Calculated properties

Q: What does PBEsol at r2SCAN's lattice give for a defect pair of P-site N and a H interstitial in ZB InP (defect charge +1, point group C3v)?
A: The length of the H–N bond at the defect center in a supercell of 64 lattice sites with single-k-point sampling is 1.038 Å.